[rev-vdW-DF2] ZnSnN2 [#160], space group Cm before optimization: relative total energy (R3m phase taken as zero) = 0.07 meV per atom
[DFT (LDA)] 4H-SiC [#186], P63mc (form 1) before relaxation (remark: doubtful: it includes the strain energy of another functional's geometry): relative total energy (R3m phase taken as zero) = -0.55 meV per atom
[rev-vdW-DF2] CaInI3 [#11] (remark: doubtful: it includes the strain energy of another functional's geometry): relative total energy (R3m phase taken as zero) = -63.13 meV per atom
[DFT (r2SCAN)] GeSc2Te4 [#119] (remark: doubtful: it includes the strain energy of another functional's geometry): relative total energy (R3m phase taken as zero) = 49.57 meV per atom
[r²SCAN+rVV10] SrBi2S4 [#166] (remark: doubtful: it includes the strain energy of another functional's geometry): relative total energy (R3m phase taken as zero) = -197.2 meV per atom
[DFT (LDA)] rocksalt GeC [#225] (remark: doubtful: it includes the strain energy of another functional's geometry): relative total energy (R3m phase taken as zero) = 819.4 meV per atom
[MACE-MPA-0 (machine-learned potential)] InN [P63/mmc]: relative total energy (R3m phase taken as zero) = 361.4 meV per atom
[TM] WO2 [#225] (remark: doubtful: it includes the strain energy of another functional's geometry): relative total energy (R3m phase taken as zero) = 514.0 meV per atom
[PET-OMAD-S (machine-learned potential)] NbS2 [#205] (remark: doubtful: it includes the strain energy of another functional's geometry): relative total energy (R3m phase taken as zero) = 429.2 meV per atom
[WC] YPdAu4 [F-43m] (remark: doubtful: it includes the strain energy of another functional's geometry): relative total energy (R3m phase taken as zero) = 64.80 meV per atom